Computed values

wurtzite GaAs / rSCAN / calculated minimum direct energy gap 0.891 eV [experiment: GaAs (F-43m): band gap = 1.42 eV (300 K, bulk)]
HfZr2Ni3Al3 in Amm2, (001) biaxial strain, ε = +3% / PBE / average volume per atom 16.5 Å^3/atom
Cu4In3Sn in Pmm2, -1.2% uniaxial strain along [001] / r²SCAN (remark: doubtful) / strain energy Es 0.913 meV/atom
InAl2N3 in P3m1, [11-20] axis strained uniaxially by +1% / LDA (remark: doubtful: it includes the strain energy of another functional's geometry) / strain energy Es 3.391 meV/atom